YScAu2Ge2 (P3m1), (11-20) surface plane, 8.7 Å film; HSE06; calculated min. direct gap: 0.397 eV